Calculated properties

According to MACE-MPA-0 (machine-learned potential), PbSrTi2O6 in #225 has an E_form of -2.88 eV per atom.
According to PBEsol+D3(BJ), wurtzite aluminium nitride in #186 (-2.4% biaxial strain in (0001), no Poisson relaxation) has an E_strain of 20.93 meV atom⁻¹ and a half-trace of the in-plane stress tensor (compression negative) of -14.14 GPa.